Simulation summary

Compound, System, Functional, Remark, Result
amorphous phase of MgSiO3, "reaction Mg-O + HCl → Mg-Cl + H-O of one molecule with one Mg-O bond, one typical site with d(Mg–O) = 1.92 Å, CN(attacked Mg) = 6 O, CN(leaving O) = 1 Si + 2 Mg, angles at O = 127° and 128° to this bond", PBE0-D3(BJ) on r2SCAN+rVV10 geometries, a learned potential made the glass, computed gap of the cell at Γ (before the molecule comes) 6.43 eV
methylated silica glass (SiCOH) with three Si atoms per methyl group (simulation cell Si30C10O55H30), "reaction Si-CH3 + H2S → Si-SH + CH4 of one molecule with one Si-CH3 bond, a single typical 1.84 Å bond between the attacked Si (bound to 3 O, 1 C) and the leaving C (bound to 3 H, 1 Si, angles to the bond 107°, 113°, 114°)", PBE0-D3(BJ) on r2SCAN+rVV10 geometries, the glass is a bond-switching model, "computed gap of the cell at Γ (before the molecule comes) 8.08 eV; computed gap of the cell at Γ (with the molecule beside it, before it reacts) 6.43 eV; computed gap of the cell at Γ (at the transition state) 6.08 eV; computed gap of the cell at Γ (in the product) 6.75 eV"
amorphous phase of Nb2O5, "reaction Nb-O + H2 → Nb-H + H-O of one molecule with one Nb-O bond, site selected as typical, Nb–O distance 2 Å, first shell of 6 O for the attacked Nb and 2 Nb for the leaving O, Nb–O–Nb = 163°", r2SCAN+rVV10, a learned potential made the glass; reducing the cations instead may be far more favourable; the attacked bond doesn't fully break; a higher saddle may lie on the way, computed gap of the cell at Γ (at the transition state) 2.73 eV
amorphous phase of La2O3, "reaction La-O + CH3OH → La-OCH3 + H-O of one molecule with one La-O bond, one representative bond of length 2.41 Å between the attacked La (bound to 6 O) and the departing O (bound to 4 La, at 95°, 98° and 110° to the bond)", r2SCAN+rVV10, a learned potential made the glass; the molecule falls apart with no barrier; the attacked bond doesn't fully break; the search may have missed a lower form, computed gap of the cell at Γ (in the product) 3.80 eV
amorphous phase of LaAlO3, "reaction Al-O + H2 → Al-H + H-O of one molecule with one Al-O bond, single typical site, bond length 1.76 Å, target Al coordination: 4 O, leaving O coordination: 2 Al and 1 La, angles to the bond at O: 113°, 125°", PBE0-D3(BJ) on r2SCAN+rVV10 geometries, a learned potential made the glass; the attacked bond doesn't fully break, computed gap of the cell at Γ (at the transition state) 5.88 eV; computed gap of the cell at Γ (in the product) 5.74 eV
amorphous phase of CaMgSi2O6, "reaction Si-O + HF → Si-F + H-O of one molecule with one Si-O bond, for cleavage of an individual 1.62 Å Si–O bond chosen for a low-lying transition state, target Si bearing 4 O, departing O shared by 1 Si and 2 Mg at 110° and 120° to that bond", PBE0-D3(BJ) on r2SCAN+rVV10 geometries, a learned potential made the glass; the attacked bond doesn't fully break, computed gap of the cell at Γ (in the product) 6.54 eV
amorphous GeSe2, "reaction Ge-Se + HCl → Ge-Cl + H-Se of one molecule with one Ge-Se bond, at one 2.5 Å bond picked for a low transition state, with the attacked Ge bonded to 3 Se, and the leaving Se to 2 Ge at an angle of 93° to the bond", PBE0-D3(BJ) on r2SCAN+rVV10 geometries, a learned potential made the glass, "computed gap of the cell at Γ (before the molecule comes) 2.39 eV; computed gap of the cell at Γ (with the molecule beside it, before it reacts) 2.39 eV; computed gap of the cell at Γ (at the transition state) 2.62 eV; computed gap of the cell at Γ (in the product) 2.43 eV"
x = 1.75 composition of a-SiOₓ modeled by Si40O70, "reaction Si-Si + NH3 → Si-NH2 + H-Si of one molecule with one Si-Si bond, for one 2.32 Å bond taken as typical, between an attacked Si with 3 O and 1 Si nearest neighbours and a leaving Si with 2 O and 2 Si at 106°, 106° and 117° to the bond", PBE0-D3(BJ) on r2SCAN+rVV10 geometries, the glass is a bond-switching model; the search may have missed a lower form, computed gap of the cell at Γ (at the transition state) 4.25 eV
amorphous phase of La2Si2O7, "reaction La-O + NH3 → La-NH2 + H-O of one molecule with one La-O bond, attack at La in 7-fold O coordination, breaking a typical 2.68 Å bond to O, which has 1 Si and 3 La nearest neighbors and bond angles of 88°, 102° and 105° with that bond", PBE0-D3(BJ) on r2SCAN+rVV10 geometries, a learned potential made the glass; a higher saddle may lie on the way, computed gap of the cell at Γ (at the transition state) 6.61 eV
amorphous phase of Ta2O5, "reaction Ta-O + HCl → Ta-Cl + H-O of one molecule with one Ta-O bond, one bond selected for low E_TS, r = 1.89 Å, CN(attacked Ta) = 5 O, CN(leaving O) = 2 Ta, θ(Ta–O–Ta) = 160°", PBE0-D3(BJ) on r2SCAN+rVV10 geometries, a learned potential made the glass; the attacked bond doesn't fully break; a higher saddle may lie on the way, computed gap of the cell at Γ (at the transition state) 5.24 eV
Si-rich a-SiN:H with 13 at.% H (Si52N56H16 model), "reaction Si-H + H2 → Si-H + H2 of one molecule with one Si-H bond, one 1.46 Å bond chosen as representative, whose attacked Si has 1 H, 2 N and 1 Si neighbours and whose leaving H has 1 Si", PBE0-D3(BJ) on r2SCAN+rVV10 geometries, the glass is a bond-switching model, "computed gap of the cell at Γ (before the molecule comes) 3.99 eV; computed gap of the cell at Γ (with the molecule beside it, before it reacts) 4.03 eV; computed gap of the cell at Γ (at the transition state) 3.98 eV; computed gap of the cell at Γ (in the product) 4.00 eV"
amorphous phase of InGaZnO4, "reaction Zn-O + CH3OH → Zn-OCH3 + H-O of one molecule with one Zn-O bond, for one 2.05 Å bond chosen for a low-energy transition state, attacked Zn bonded to 4 O, leaving O bonded to 2 Ga and 2 Zn at 99°, 113° and 126° to that bond", PBE0-D3(BJ) on r2SCAN+rVV10 geometries, a learned potential made the glass, computed gap of the cell at Γ (before the molecule comes) 3.34 eV
"hydrogenated amorphous silicon, with 10% H (modelled as H12Si108)", "reaction Si-Si + H2S → Si-SH + H-Si of one molecule with one Si-Si bond, at one 2.36 Å bond picked as typical, with the attacked Si bonded to 4 Si, and the leaving Si to 4 Si at angles of 88°, 102° and 111° to the bond", PBE0-D3(BJ) on r2SCAN+rVV10 geometries, a learned potential made the glass, "computed gap of the cell at Γ (before the molecule comes) 2.23 eV; computed gap of the cell at Γ (with the molecule beside it, before it reacts) 2.32 eV; computed gap of the cell at Γ (at the transition state) 2.13 eV; computed gap of the cell at Γ (in the product) 1.60 eV"
amorphous phase of SnO2, "reaction Sn-O + HBr → Sn-Br + H-O of one molecule with one Sn-O bond, breaking one 2.04 Å bond, chosen for its low saddle-point energy, between an attacked Sn with 6 O ligands and a leaving O linking 3 Sn at 100° and 121° to the bond", PBE0-D3(BJ) on r2SCAN+rVV10 geometries, a learned potential made the glass; the molecule splits at another bond first; the attacked bond doesn't fully break, computed gap of the cell at Γ (in the product) 2.40 eV
amorphous phase of WO3, "reaction W-O + NH3 → W-NH2 + H-O of one molecule with one W-O bond, at one typical W–O bond of length 1.7 Å, with 5 O on the attacked W and 1 W on the leaving O", PBE0-D3(BJ) on r2SCAN+rVV10 geometries, "a learned potential made the glass; its cells are open ones, with large voids; the attacked bond doesn't fully break", computed gap of the cell at Γ (at the transition state) 3.45 eV; computed gap of the cell at Γ (in the product) 4.13 eV
amorphous phase of GeSe, "reaction Ge-Se + HCl → Ge-Cl + H-Se of one molecule with one Ge-Se bond, one bond selected for low E_TS, r = 2.55 Å, CN(attacked Ge) = 2 Se, CN(leaving Se) = 2 Ge, θ(Ge–Se–Ge) = 107°", r2SCAN+rVV10, a learned potential made the glass, "computed gap of the cell at Γ (before the molecule comes) 0.90 eV; computed gap of the cell at Γ (with the molecule beside it, before it reacts) 0.84 eV"
BPSG with an atomic ratio B:P:Si = 3:2:14 (modeled as Si28B6P4O75), "reaction P-O + HCl → P-Cl + H-O of one molecule with one P-O bond, for cleavage of an individual 1.56 Å P–O bond chosen for a low-lying transition state, target P bearing 4 O, departing O shared by 1 P and 1 Si, bridging angle 134°", PBE0-D3(BJ) on r2SCAN+rVV10 geometries, the glass is a bond-switching model, "computed gap of the cell at Γ (before the molecule comes) 7.73 eV; computed gap of the cell at Γ (with the molecule beside it, before it reacts) 7.14 eV; computed gap of the cell at Γ (in the product) 7.68 eV"
"hydrogen-containing amorphous carbon (36 at.% H, cell formula C96H54)", "reaction C-C + HBr → C-Br + H-C of one molecule with one C-C bond, one 1.55 Å C–C bond chosen for a low-energy product, attacked C bonded to 1 H and 2 C, leaving C bonded to 1 H and 3 C at 103°, 114° and 117° to the bond", PBE0-D3(BJ) on r2SCAN+rVV10 geometries, the glass is a bond-switching model, computed gap of the cell at Γ (before the molecule comes) 3.52 eV
hybrid organosilica glass (SiCOH) with CH2 substituted for one in four bridging oxygens (simulation cell Si32C16O48H32), "reaction Si-O + H2S → Si-SH + H-O of one molecule with one Si-O bond, a single typical 1.62 Å bond between the attacked Si (bound to 3 O, 1 C) and the leaving O (bound to 2 Si, bond angle 133°)", PBE0-D3(BJ) on r2SCAN+rVV10 geometries, the glass is a bond-switching model; the attacked bond doesn't fully break, computed gap of the cell at Γ (at the transition state) 5.81 eV; computed gap of the cell at Γ (in the product) 5.97 eV
amorphous phase of GeS2, "reaction Ge-S + H2 → Ge-H + H-S of one molecule with one Ge-S bond, breaking one 2.33 Å bond, chosen for its low saddle-point energy, between an attacked Ge with 4 S ligands and a leaving S linking 3 Ge at 76° and 81° to the bond", PBE0-D3(BJ) on r2SCAN+rVV10 geometries, a learned potential made the glass, "computed gap of the cell at Γ (before the molecule comes) 3.29 eV; computed gap of the cell at Γ (with the molecule beside it, before it reacts) 3.27 eV; computed gap of the cell at Γ (in the product) 3.32 eV"
x = 1.5 composition of a-SiOₓ modeled by Si44O66, "reaction Si-O + HCl → Si-Cl + H-O of one molecule with one Si-O bond, site selected as typical, Si–O distance 1.63 Å, first shell of 4 O for the attacked Si and 2 Si for the leaving O, Si–O–Si = 156°", PBE0-D3(BJ) on r2SCAN+rVV10 geometries, the glass is a bond-switching model, "computed gap of the cell at Γ (before the molecule comes) 4.58 eV; computed gap of the cell at Γ (with the molecule beside it, before it reacts) 4.62 eV; computed gap of the cell at Γ (at the transition state) 4.56 eV; computed gap of the cell at Γ (in the product) 4.44 eV"
amorphous Hf2Si2O5N2, "reaction Si-O + HBr → Si-Br + H-O of one molecule with one Si-O bond, at one 1.67 Å bond picked as typical, with the attacked Si bonded to 2 O and 2 N, and the leaving O to 2 Si at an angle of 129° to the bond", PBE0-D3(BJ) on r2SCAN+rVV10 geometries, a learned potential made the glass, "computed gap of the cell at Γ (before the molecule comes) 4.85 eV; computed gap of the cell at Γ (with the molecule beside it, before it reacts) 4.84 eV; computed gap of the cell at Γ (in the product) 4.78 eV"
glassy SiO2 of low density, "reaction Si-O + HCl → Si-Cl + H-O of one molecule with one Si-O bond, site selected as typical, Si–O distance 1.62 Å, first shell of 4 O for the attacked Si and 2 Si for the leaving O, Si–O–Si = 129°", r2SCAN+rVV10, the glass is a bond-switching model, "computed gap of the cell at Γ (before the molecule comes) 6.31 eV; computed gap of the cell at Γ (with the molecule beside it, before it reacts) 6.12 eV; computed gap of the cell at Γ (at the transition state) 4.96 eV; computed gap of the cell at Γ (in the product) 6.10 eV"
amorphous phase of HfO2, "reaction Hf-O + H2S → Hf-SH + H-O of one molecule with one Hf-O bond, breaking one 2.12 Å bond, chosen for its low saddle-point energy, between an attacked Hf with 7 O ligands and a leaving O linking 3 Hf at 103° and 141° to the bond", PBE0-D3(BJ) on r2SCAN+rVV10 geometries, a learned potential made the glass; the attacked bond doesn't fully break; a higher saddle may lie on the way, computed gap of the cell at Γ (at the transition state) 6.05 eV
amorphous Zr2Al2O7, "reaction Zr-O + HCl → Zr-Cl + H-O of one molecule with one Zr-O bond, at one 2.17 Å bond picked for a low transition state and for a low product, with the attacked Zr bonded to 7 O, and the leaving O to 1 Al and 2 Zr at angles of 99° and 138° to the bond", PBE0-D3(BJ) on r2SCAN+rVV10 geometries, a learned potential made the glass, computed gap of the cell at Γ (before the molecule comes) 5.81 eV
amorphous phase of Zn2SiO4, "reaction Zn-O + HF → Zn-F + H-O of one molecule with one Zn-O bond, one typical site with d(Zn–O) = 2.05 Å, CN(attacked Zn) = 4 O, CN(leaving O) = 1 Si + 2 Zn, angles at O = 104° and 116° to this bond", PBE0-D3(BJ) on r2SCAN+rVV10 geometries, a learned potential made the glass, "computed gap of the cell at Γ (before the molecule comes) 4.84 eV; computed gap of the cell at Γ (with the molecule beside it, before it reacts) 4.83 eV; computed gap of the cell at Γ (at the transition state) 4.83 eV; computed gap of the cell at Γ (in the product) 4.79 eV"